DFT results

Hf₃ZrTi₂N₆ (space group No. 187) / DFT-r2SCAN / average volume per atom: 11.0 Å3/atom
YTl₂BiSeS₃ (space group No. 6) / DFT-r2SCAN / average volume per atom: 27.6 Å3/atom